{"compound": "bixbyite In2O3", "space_group": "Ia-3", "system": "Cu on In's site, charge 0, spin 1, on the In site with 6 O at a mean 2.18 Å, about S6 symmetry, nucleus: In with 6 O at 2.13 to 2.22 Å, 3.3 Å from the atom with the most spin, mean of 6 alike", "method": "r²SCAN on HSE06 geometries", "NQCC of ¹¹⁵In [MHz]": 115, "spin-up minus spin-down electron count in the atom's Voronoi cell [electrons]": -0.002}
{"compound": "GaInO₄Zn", "space_group": "P2/m", "system": "missing Ga atom (V_{Ga}), Ga and Zn ordered in rows, charge 0, spin 1/2, about C1 symmetry, nucleus: In with 6 O at 2.15 to 2.22 Å, 3.88 Å from the atom with the most spin", "method": "r²SCAN on HSE06 geometries", "remark": "the state is in doubt", "NQCC of ¹¹⁵In [MHz]": 182, "spin-up minus spin-down electron count in the atom's Voronoi cell [electrons]": 0.000}